Calculated properties

crystal, space group, method, result
B2 YbCd, -, r²SCAN, C11 58.7 GPa; C12 36.2 GPa; C44 38.5 GPa
Zr₃CoNiCuAl₃, P6̄, r²SCAN, Drude plasma energy ħΩ_p 1.69 eV; rms Fermi velocity ⟨v_F²⟩^(1/2) 2.67 ×10⁵ m/s; figure of merit ρ_0λ 50.2 ×10⁻¹⁶ Ω m²; smallest principal plasma frequency 0.81 eV; ħω_p (max) 2.69 eV; resistivity × MFP along the best axis 20.8 ×10⁻¹⁶ Ω m²
lead europium iodide (PbEu₃I₈), P3m1, r²SCAN+rVV10, formation energy from the elements -1.57 eV/atom
Ba₂Ag₃In₅ intermetallic, P4̄m2, r²SCAN, electronic density of states at the Fermi level N(E_F) 0.45 per eV per atom